Computed values

[r²SCAN + Landauer transport] C11b WSi2 (2 -1 2)/(3 -7 14) 39° asymmetric grain boundary (remark: this method missed its lab check on pure metals' clean boundaries; a lower structure may exist; sensitive to the cell, as the crystal has few channels): area-specific resistance = 13.5 fΩ m², ⟨R⟩ for electrons impinging from the (2 -1 2) grain = 65.6 %, ⟨R⟩ for electrons impinging from the (3 -7 14) grain = 67.7 %, area-normalized Landauer conductance = 0.04937 ×10¹⁵ S/m²